Simulation summary

Ba2HfGeO6 (Fm-3m) was studied in GGA-PBE, where its E_f equals -2.74 eV per atom.
Within r²SCAN, tetragonal Ni₂EuSb₂ (I4/mmm) is found to have an E_f of -0.59 eV per atom.
Within GGA-PBE, tetragonal AlKRb₂F₆ (I4/m) is found to have a mean atomic volume of 17.2 Å³/atom.
Within r²SCAN, hexagonal TaLiN₂ (P6₃/mmc) (treated as non-magnetic) is found to have a ρ of 8.67 g/cm³, a cohesive energy of 5.69 eV per atom and a DOS at EF of 0.25 per eV per atom.
monoclinic MoWO₆ (P2/c) was studied in HSE, where its calculated VBM–CBM gap equals 2.63 eV.
Within HSE06 under pressure (with r2SCAN's cells and pressures), triclinic AuHgF₄ (P-1) is found to have a HSE06 bandgap deformation potential dE_g/dlnV of 2.31 eV and a change in the lowest direct HSE06 energy gap per unit volumetric strain of 1.95 eV.
Within HSE, rhombohedral Cd₄NaAs₃ (R-3m) is found to have a calculated lowest direct bandgap of 0.05 eV and a ρ of 5.84 g/cm³.
monoclinic NaBa₂ScO₆ (C2) was studied in r²SCAN, where its mean atomic volume equals 14.7 Å³/atom.
Within PBEsol+DMFT at 600 K with a fixed double counting, paramagnetic, rhombohedral RuCo₃S₈ (R-3) is found to have a DMFT bandgap Eg in the PM phase of 0.0 eV, a mass enhancement m*/m from DFT+DMFT of 2.8, a γ_DMFT per f.u. of 66.3 mJ/(mol K²), a largest equal-time local moment along one axis in DMFT of 1.54 μ_B and a max. long-lived local moment mz (DMFT, PM phase) of 0.9 μ_B.
RbH2I2 (P-4m2) was studied in r²SCAN, where its net spin moment equals 0.00 μ_B/atom.
Within a test of r2SCAN+U's magnetic order (no splitting calculated), hexagonal RuFe₃Li₂O₈ (P6₃mc) is found to have an average altermagnetic spin splitting (HSE06) of 0.000 eV.
Within a study of an altermagnet's splitting in HSE06 (with r2SCAN's k-mesh correction), monoclinic Fe₂MnSiN₄ (C2) (remark: from a coarse k-mesh) is found to have an average altermagnetic spin splitting (HSE06) of 0.058 eV.